DFT results

| Crystal | Space group | Method | Remark | E_f [eV/atom] |
|---|---|---|---|---|
| orthorhombic ordered CdPbS1.5Se0.5 | #25 | r²SCAN | - | -0.59 |
| triclinic TlPS2Se2 | #1 | r²SCAN | - | -0.24 |
| tetragonal ordered PdIn0.5Al0.5 | #123 | GGA-PBEsol | - | -0.72 |
| orthorhombic InB3P2As2 | #38 | TM | - | 0.22 |
| rhombohedral PdSnSe2 | #166 | GGA-PBEsol | - | -0.34 |
| monoclinic PdNb2Te6 | #12 | r2SCAN+SOC | doubtful: it includes the strain energy of another functional's geometry | -0.47 |
| trigonal RuNi2Al3 | #164 | HSE | - | -0.76 |
| trigonal InAl3N3P | #156 | r²SCAN | - | -0.77 |
| monoclinic FeCo2InGa3 | #12 | r²SCAN | doubtful | -0.01 |
| tetragonal SbTaO4 | #88 | GGA-PBEsol | - | -2.13 |
| Cd2Pb2BiAs3 | C2 | r2SCAN+rVV10 | - | 0.02 |
| YHfRuIr | I4/mmm | OFR2 | doubtful: it includes the strain energy of another functional's geometry | -0.78 |
| orthorhombic Cs2InAs | #38 | HSE | - | -0.37 |
| trigonal InAl3P3N | #156 | GGA-PBEsol | - | -0.41 |
| trigonal Co4S3OCl4 | #156 | rVV10 | - | -0.70 |
| orthorhombic ordered AlAs0.5Sb0.5 | #25 | optB86b-vdW | doubtful: it includes the strain energy of another functional's geometry | -0.30 |